Simulation summary

YZn2Sn2 (Cmcm) was studied in r²SCAN, where its unscreened intraband plasma energy equals 4.82 eV, its minimum Drude plasma frequency over polarization directions equals 3.28 eV, its energy of the lowest-lying plasmon equals 13.72 eV, its LSPR quality factor −ε′/ε″ (λ = 633 nm) equals 0.15, its percentage of solar radiation absorbed by an opaque slab equals 33 % and its luminous transmittance of a 10 nm thick film equals 14 %.